Simulation summary

Within PBEsol, A15 Nb3Ga (Pm-3n) is found to have a density of states within about 0.2 eV of the Fermi level of 1.501 states/eV per atom.
MnPd2Pt (P4/mmm, No. 123) was studied in revTPSS, where its density of states within about 0.2 eV of the Fermi level equals 0.948 states/eV per atom, its mean Fermi velocity equals 3.499 10⁵ m/s, its spin polarisation near the Fermi level equals 2.09 % and its largest spin moment on one atom equals 3.796 μB.
Within optB88-vdW, LiRuAs (P-62m, No. 189) is found to have a density of states within about 0.2 eV of the Fermi level of 0.339 states/eV per atom.
Within PBEsol, LuIrSi3 (I4mm) is found to have a density of states within about 0.2 eV of the Fermi level of 0.264 states/eV per atom.